Hf₅Ga₂C₃ (space group C2/m); PBEsol; D(E) averaged from about 0.4 eV below to about 0.4 eV above EF: 0.276 states/eV per atom